Calculated properties

Q: What does r2SCAN give for Ba6ZnAl (001) (space group #139) (terminated by Ba over Ba and, on the other side, terminated by 2 Ba over ZnAl)?
A: The mean surface energy is 0.27 J/m² and the mean tensile surface stress averaged over directions is 0.2 N/m.

Task: estimate the r2SCAN result for the (10-10) surface of Co2Al5 (space group P63/mmc) (ending in 2 Al over Al and, on the other side, ending in Al over 2 Co).
Answer: mean surface energy 1.79 J/m² and mean tensile surface stress averaged over directions 2.5 N/m

Task: estimate the r2SCAN result for a (110) slab of triuranium silicide (U3Si) (space group #140) (terminated by 4 U over U and, on the other side, terminated by U over 2 Si).
Answer: mean surface energy 1.60 J/m² and mean tensile surface stress averaged over directions 1.5 N/m

Task: estimate the r2SCAN result for ScTiCu4Ga2 (101) (space group #123) (terminated by ScTi over Cu and, on the other side, terminated by Cu over Cu and 2 Ga).
Answer: mean surface energy 1.72 J/m² and mean tensile surface stress averaged over directions 2.8 N/m